r2SCAN ΔSCF on r2SCAN+rVV10 geometries predicts that a surface Ga atom (bonded to H and 3 O; 0.1 Å above the adsorbate-free surface's top heavy atom) beside reacted SiH4 (split into SiH3 (on O) and H (on Ga)) on beta-Ga2O3 (010) (clean surface) (coverage 0.73 × 10¹⁴ cm⁻²) (remark: its lab check passed, but had no case like this; the surface is metastable, as it has a lower form; its calibration, in a metal, may not carry over; other products may be lower) has a Ga 2p3/2 BE (vs. E_vac of the adsorbate-free surface, one-point calibration to experiment) of 1123.17 eV.